Computed values

Within LAK on r2SCAN geometries, an O atom (bonded to 2 In and 2 Zn; 2.60 Å from the defect) at an O vacancy holding two H (charge 0; as two H on metals; the missing O was bonded to 1 In and 3 Zn; nearest metals Zn at 1.8 Å, In at 1.8 Å, Zn at 2.2 Å, Zn at 2.7 Å and In at 3.2 Å) in amorphous InZnO_x (In/Zn = 1/2) (remark: such values missed their lab check; a learned potential made the glass) is found to have a nuclear quadrupole coupling constant C_Q of ¹⁷O of -1.52 MHz.
The band of the Si-O stretch of O bonded to Al and Si (mixed with the Al-O stretch of O bonded to Al and Si; one mode per cell) at the reacting site after the step Al-O-H* + HfCl4 → Al-O-HfCl3* + HCl (earlier: AlMe3 monomer binds at O-H and loses Me as CH4, then H2O replaces the grafted group's Me with OH, releasing CH4 (twice)) on α-cristobalite SiO2(101) with 4.9 single silanols per nm² (1.6 nm² cell) was studied in DFT (PBEsol) (remark: not checked against measurements; the product may have lower forms; rough, from few k-points), where its infrared intensity per cell, sum of the two in-plane polarizations equals 220 km/mol.
Within PBEsol on r2SCAN geometries, the recoil ejection of MoCl from the surface of initially bare Mo(110), then modified (added Cl: 1.2 per nm²) (kick along the outward normal to the group MoCl as a whole with ligands that it shared with its neighbours, which has 10 Mo-Mo and 2 Cl-Mo bonds to the surface and whose Mo lies 1.92 Å below the highest atom, 0.84 nm² cell at 0 K) (remark: the same calculation in r2SCAN missed its lab check on differences between elements' cohesive energies) is found to have a frozen-geometry removal energy E_rem of neutral MoCl of 9.79 eV.
Within RPBE, the Σ59 (553)[1-10] symmetric tilt grain boundary in fcc Cu (tension normal to the boundary at 0 K, lateral lattice fixed, 50-site bicrystal, minimum width 2.5 Å, boundary spacing 12 Å, 450 eV cutoff) (remark: not checked against measurements; usually a few % past an instability) is found to have a theoretical strength σ_th (maximum normal stress in tension) of 9.5 GPa.
A freestanding [0001]-oriented nanowire, 0.61 nm in diameter, of Cu-Al compound Cu₂Al₃ [P3̄m1] (10-atom Al₆Cu₄ repeat unit, axial transport at 300 K) was studied in r2SCAN meta-GGA (remark: not checked against measurements; partly reconstructed from the ideal cut; gapped, so only thermal carriers conduct and the value is very unsure), where its ballistic conductance equals 0.0225 G₀, its ballistic conductance per unit cross-sectional area equals 0.0060 ×10¹⁵ S/m², its Sharvin conductance per unit area relative to the bulk value equals 0.0113 and its CRTA conductivity divided by the bulk value at identical τ equals 0.0034.
A Cu interstitial (Cuᵢ) in alpha-Ga₂O₃ (net charge +1 e) was studied in r2SCAN meta-GGA (remark: rough, as an atom is too loosely held to be harmonic), where its on-site IFC of Cu (softest axis) equals 3.6 eV/Å², its intermediate principal value of the onsite force-constant tensor Φ_ii of the copper atom equals 3.6 eV/Å² and its on-site spring constant k_max of copper in the direction of greatest stiffness equals 14.1 eV/Å².
Within ωB97M-V with measured sublimation enthalpies and rev-vdW-DF2's formation energy of the solid, the reaction TiCpCl3(g) + 7 SiH2I2(g) → TiSi2(s) + 7/2 SiI4(g) + 3/2 SiCl2(g) + 5/2 C2H2(g) + 7 H2(g) (remark: this method missed its lab check) is found to have a ΔH_r at 298 K of 6.70 eV.
Within ωB97M-V//ωB97X-D3(BJ), the insertion reaction InF₃ + GeH₂ → In(GeH₂F)F₂ in the gas phase is found to have a Δ_rH(298 K) of -235.7 kJ/mol, a Gibbs free energy of reaction at 100 °C and 1 bar of -182.6 kJ/mol, a Gibbs free energy of reaction at 200 °C and 1 bar of -167.5 kJ/mol, a Gibbs free energy of reaction at 300 °C and 1 bar of -152.5 kJ/mol and a Gibbs free energy of reaction at 400 °C and 1 bar of -137.6 kJ/mol.
Within r2SCAN meta-GGA, an O atom (neighbours In at 2.13 Å (which has 6 O), In at 2.18 Å (5 O), In at 2.19 Å (6 O), In at 2.23 Å (4 O); 2.61 Å from the defect) at an O vacancy with one H 3.1 Å away (charge 0; as H on metal; the missing O was bonded to 3 In and 1 Zn; the metals nearest to the vacant site are In at 1.8 Å, In at 2.2 Å, In at 2.2 Å, In at 3.4 Å and In at 3.5 Å) in amorphous InZnO_x (In/Zn = 2/1) (remark: a learned potential made the glass; the structure isn't a minimum in HSE06; this form is never the stable one in HSE06) is found to have a s-like net spin within the atom's PAW radius of 0.003 electrons and a p spin population ρ_p inside the atom's PAW sphere of 0.043 electrons.
Within r2SCAN+rVV10, the reaction Ga-O + HBr → Ga-Br + H-O of one molecule with one Ga-O bond in glassy InGaZnO₄ (once reacted, for a typical 1.84 Å bond whose attacked Ga has 4 O neighbours and whose leaving O has 2 Ga and 1 Zn neighbours at 115° and 122° to the bond) (remark: a learned potential made the glass; other bonds change too; the molecule splits at another bond first; the attacked bond doesn't fully break) is found to have a distance between the attacked Ga and the leaving O of 2.00 Å, a distance from the molecule-derived Br to the attacked Ga site of 2.87 Å, a distance between the Br of the molecule and the transferred H of 2.66 Å and a leaving O–transferred H separation of 1.09 Å.
Within r2SCAN meta-GGA, substitutionally Cl-doped MgZnO₂ (Pmc21), Cl_O on 1.56% of the O sites, 6.6×10²⁰ cm⁻³ (ordered alloy, periodic array of neutral dopants, site beside 2 Mg and 2 Zn, at the undoped r2SCAN lattice, site symmetry m, no spin-orbit coupling) (remark: the same calculation in HSE06 missed its lab check; another form is close in energy, and other methods may prefer it) is found to have a theoretical E_g(charged) − E_g(neutral) for the undoped host with as many extra electrons in jellium of -0.014 eV, a blue shift of the absorption edge of the undoped host at the same electron concentration in jellium of 0.747 eV, a Drude effective mass of the pure host with as many conduction electrons on a homogeneous positive background of 0.438 m0 and a bare plasma energy of the jellium-doped host at the same electron density of 1.44 eV.
scission of the boron–oxygen bond of B(OH)F-OSi(OH)₃, a cluster model of borosilicate glass, by HF₂⁻ accompanied by NH₄⁺ in water (3 additional explicit water molecules, 1 M preassociated etchant, associative pathway) was studied in LC-ωPBE-D3(BJ)/SMD//B3LYP-D4 (remark: this method missed its lab check), where its relative Gibbs energy of the pre-reactive complex (25 °C, separated reactants as zero) equals 6.4 kJ/mol, its ΔG_TS1 relative to the sum of the isolated reactants (B–F bond making, T = 25 °C) equals 25.4 kJ/mol, its Gibbs free energy of the first intermediate (adduct) relative to the separated reactants at 25 °C equals -22.8 kJ/mol, its Gibbs energy ΔG of transition state 2 (transfer of hydrogen) relative to the infinitely separated reactants at 25 °C equals 7.4 kJ/mol, its ΔG of the second intermediate vs. separated reactants (adduct, 25 °C) equals 6.2 kJ/mol and its ΔG(separated reactants → product complex) at 25 °C equals -34.7 kJ/mol.
Within ωB97M-V//r2SCAN+rVV10, the reaction Al(OiPr)* + F* + iPrOH(g) → Al(OiPr)2* + HF(g) at a top Al atom (originally bonded to 3 O and 3 F) on fluorinated α-Al2O3(0001), with 15.3 F per nm² (1.37 nm² cell) (remark: not checked against measurements; a state may be metastable) is found to have an energy of reaction for ligand uptake of 0.83 eV.
inward migration of atomic nitrogen at the (101̄0) surface of ruthenium (4.3 at./nm² of adsorbed N (3 per simulation cell), surface-to-subsurface migration of the weakest-bound atom between its most stable sites, final depth up to 2.15 Å, others as surface spectators) was studied in BEEF-vdW on rescaled rev-vdW-DF2 geometries (remark: not checked against measurements), where its overall energy barrier without zero-point correction equals 1.53 eV.
Within r2SCAN+rVV10 on rescaled r2SCAN geometries, I at a vacancy trap on the Ta sublattice of tantalum carbide TaC [Fm3̄m] (I coordinated by 6 C, vacancy formation energy included, I referenced to I2 gas and removed Ta to elemental Ta) (remark: not checked against measurements) is found to have an E_sol (no ZPE) of 10.07 eV and a ZPE-corrected solution energy (ZPE from r2SCAN) of 10.09 eV.
An F atom (bonded to C; one of 6 alike) of intact adsorbed hexafluoroacetylacetone (enol) on bare β-Si3N4(0001) (coverage 0.67 per nm²) was studied in r2SCAN on r2SCAN+rVV10 geometries (remark: the surface is metastable, as it has a lower form; at best metastable, as a reacted form is lower), where its atoms-in-molecules (AIM) charge on F in the ground state equals -0.67 e, its final-state Bader charge of F, including the core-hole charge equals 0.06 e, its core-hole-induced increase in the adsorbate's Bader electron count (overestimates CT) equals 0.18 and its CLS_max − CLS_min for F 1s over like atoms (initial state) equals 0.31 eV.
polar orthorhombic (Pca21) HfO₂ with Ti on 12.5% of the cation sites (ε = -2% (biaxial), (001) film, Hf₂₈Ti₄O₆₄ SQS supercell, uniform P reversal along the tetragonal-mediated path) was studied in DFT (PBEsol) (remark: not checked against measurements; the tetragonal structure is distorted), where its ΔE_sw (switching barrier) equals 90.5 meV per formula unit, its energy of the switched state referenced to the as-built state, dopants staying on the same sites equals 1.8 meV per formula unit and its ½ΔP on switching, c-axis component equals 63.1 μC/cm².
Within DD-PBE0 on HSE06 geometries, a Sc–vacancy defect pair (Sc_Hf–V_O) in hafnium oxide HfO₂ [Pca2₁] (charge +2, spin 1/2, on the O site with 3 Hf at a mean 2.10 Å, about C1 symmetry, nucleus: O with 3 Hf at 2.03 to 2.26 Å, 2.54 Å from the atom with the most spin) (remark: the electron may be partly the host's own; the sign means little, as η is near 1) is found to have a ¹⁷O quadrupolar coupling constant C_Q of 2.23 MHz.
A Zn atom (bonded to 3 O and 1 H; to 4 O without the defect; 1.87 Å from the defect) at an O vacancy holding two H (charge 0; as two H on metals; the missing O was bonded to 1 Ga and 2 Zn; nearest metals Ga at 1.9 Å, Zn at 1.9 Å, Zn at 2.1 Å, Zn at 3.1 Å and Ga at 3.3 Å) in amorphous In-Ga-Zn oxide (In:Ga:Zn = 1:1:2) was studied in r2SCAN meta-GGA (remark: such values missed their lab check; a learned potential made the glass), where its ⁶⁷Zn quadrupolar coupling constant C_Q equals 29.5 MHz and its EFG asymmetry parameter η equals 0.56.
Os substituting for Ni (Os_Ni) in nickel silicide NiSi₂ [Fm3̄m] (chemical potentials bounded by the elemental phases or spontaneous vacancy formation, competing compounds not considered) was studied in PBEsol on r2SCAN geometries (remark: not checked against measurements), where its defect formation energy of dissolved Os, Ni-rich chemical potentials, bulk Os reference equals 0.02 eV and its defect formation energy of dissolved Os, Si-rich chemical potentials, bulk Os reference equals -1.34 eV.
the reaction Mo(Cp)* → Mo* + (Cp)* on Mo/Si-terminated tetragonal MoSi2(110) was studied in optB88-vdW//rev-vdW-DF2 (remark: the same calculation in rev-vdW-DF2 missed its lab check; DFT didn't follow the whole path), where its transition-state energy relative to the adsorbed reactant equals 2.19 eV.
An O atom (bonded to 3 Al of the surface) of reacted NO (split into N (on Al) and O (on Al)) on clean (111) surface of aluminum (adsorbate coverage of 0.91 per nm²) was studied in r2SCAN ΔSCF on r2SCAN+rVV10 geometries (remark: not checked against measurements; other products may be lower), where its O 1s BE shift from O with 2 bonded H neighbors in H₂O vapor (WF of the adsorbate-free surface added) equals -4.88 eV, its initial-state O 1s binding energy shift (vs. O bound to 2 H in gaseous H₂O, work function of the adsorbate-free surface added) equals 0.23 eV and its final-state (FS) term of the O 1s CLS (ref. O bound to 2 H in H₂O gas, adsorbate-free surface WF added) equals -5.11 eV.
Within LAK with a full core hole on r2SCAN geometries, an O atom (neighbours Ga at 1.85 Å (which has 4 O), Ga at 1.89 Å (5 O), In at 2.28 Å (6 O)) in amorphous InGaO_x (In/Ga = 1/2) (pristine, quenched model 1, 1 eV broadening, energies calibrated against the measured ZnO peak) (remark: such values missed their lab check; a learned potential made the glass) is found to have an oxygen K-edge photoabsorption onset (defined by σ reaching 0.25 Mb) of 532.28 eV, a spectral centroid E_c of the oxygen K-edge absorption in the range 528 to 548 eV of 538.51 eV, a position of the 1st of 2 absorption peaks at the O K edge of 534.3 eV and an energy of the 2nd of 2 peaks in the O K-edge XANES of 538.6 eV.
An interstitial oxygen atom at a ⟨100⟩-type edge dislocation in Ta [Im3̄m] (⟨100⟩(011) slip system, dislocation line along ⟨011⟩, one defect every 9.3 Å along the dislocation) was studied in DFT (PBEsol), where its nearest-neighbor distance of O in the bulk equals 2.02 Å and its Löwdin atomic charge on O (bulk) equals -0.49 e.